1. α-cristobalite SiO2(101) surface with 4.9 single silanols/nm², etch step (*O)Si(OH)3 + HCOOH(g) → *OH + Si(OCHO)(OH)3(g) (HCOOH breaking the last Si-O back bond; once the site has reacted with 2 H2O), 1.63 nm² cell: r2SCAN+rVV10 Si-O distance at the transition state (a bond that the reaction forms) 1.82 Å, O-H distance at the transition state (a bond that the reaction forms) 1.00 Å, oxygen–hydrogen separation in the transition state for the bond that breaks 1.81 Å, silicon–oxygen separation in the transition state for the bond that breaks 1.94 Å
2. Si(111):H (1 H per top Si), etch step (*Si)SiBr3 + H2O(g) → *SiH + SiBr3(OH)(g) (H2O breaking the last Si-Si back bond), 1.15 nm² cell: r2SCAN+rVV10 Si-O distance at the transition state (a bond that the reaction forms) 1.76 Å, Si-H distance at the transition state (a bond that the reaction forms) 2.04 Å, oxygen–hydrogen separation in the transition state for the bond that breaks 1.06 Å, TS bond distance of the Si–Si bond cleaved in the reaction 3.17 Å, lower bound on the imaginary frequency of the transition state 381 cm-1